First-principles data

Within PBEsol, ordered ZnSe0.2Te0.8 in R3m is found to have a lowest ω_opt(Γ) (< 0 if imaginary) of 30.32 1/cm. Within PET-OMAD-S (machine-learned potential), B2AsSb in R3m is found to have a lowest ω_opt(Γ) (< 0 if imaginary) of 73.76 1/cm. Within HSE06, La2NCl in R-3m is found to have a lowest ω_opt(Γ) (< 0 if imaginary) of 109.4 1/cm. Within BEEF-vdW, Au3Zn in P4/mmm is found to have a lowest ω_opt(Γ) (< 0 if imaginary) of 55.68 1/cm.